{"formula": "cubic Mg3ZrAu4 intermetallic", "sg": "Im-3m", "xc": "DFT (PBEsol)", "E_f [eV per atom]": -0.53}